| Crystal | Space group | Case | Theory | Remark | Result |
|---|---|---|---|---|---|
| SrCaMgPAs | Cmc2<sub>1</sub> | neutral As vacancy, 60-atom cell, from the pure elements | BEEF-vdW | doubtful: it includes the strain energy of another functional's geometry | defect formation energy 3.97 eV |
| zhangpeishanite (BaFCl) | - | (100)-oriented surface, 10.9 Å film | PBEsol | - | valence band maximum below the vacuum level 6.08 eV |
| PdNi<sub>7</sub>GeSi<sub>7</sub> | Pm | neutral Si vacancy (site 4 of 7), 32-atom cell, from the pure elements | r2SCAN | - | defect formation energy 1.52 eV |
| Ag3In4Sn | P3m1 | Ga substituting for In (next to 3 Ag and 9 In), 1 in 16 | LDA | doubtful | density of states N(E) averaged over approximately E<sub>F</sub> ± 0.4 eV 0.373 states/eV per atom |
| ordered Y<sub>2</sub>Si<sub>0.5</sub>Ge<sub>0.5</sub>Te | P2/m | Se on the Te site (site 1 of 2), 1 in 8 | HSE06 | - | ΔE<sub>sub</sub> -0.60 eV |
| CaYSe<sub>2</sub> | P4/mmm | - | HSE06 | - | density of states N(E) averaged over approximately E<sub>F</sub> ± 0.4 eV 0.259 states/eV per atom |
| CdSn<sub>5</sub>Te<sub>6</sub> | C2/m | Sb on the Sn site (site 1 of 3), 1 in 15 | SevenNet-0 (machine-learned potential) | - | ΔE<sub>sub</sub> 0.54 eV |
| La<sub>2</sub>AuZnSi<sub>2</sub>(11-20) surface | P-6m2 | 6.4 Å film | PET-OMAD-S (machine-learned potential) | - | surface formation energy 1.15 J/m2 |
| CsUAuSe<sub>3</sub>(110) surface | Cmcm | 12.0 Å film | LDA | doubtful: it includes the strain energy of another functional's geometry | surface formation energy 0.60 J/m2 |
| TiMoSi<sub>3</sub>C<sub>5</sub> | P3m1 | Nb on the Ti site, 1 in 4 | SG4 | - | density of states N(E) averaged over approximately E<sub>F</sub> ± 0.4 eV 0.360 states/eV per atom |
| NaFe<sub>2</sub>BiO<sub>6</sub> | R3 | - | N12-SX | - | calculated largest eigenvalue gap in the neighborhood of the Fermi level 0.476 eV; calculated occupied-unoccupied gap 0.476 eV; largest atomic spin magnetic moment 3.928 μB |
| ZnGePAs(010) surface | Cc | 3.9 Å film | HSE06 | - | surface formation energy 0.59 J/m2 |